Simulation summary

Task: estimate the DFT (PBE) result for Ti₃WSi₈ (space group Cm).
Answer: mean distance from the W site to its 10 nearest neighbours 2.678 Å

Task: estimate the DFT (PBEsol) result for HfWSi₄ (space group P2/c).
Answer: mean distance from the W site to its 10 nearest neighbours 2.693 Å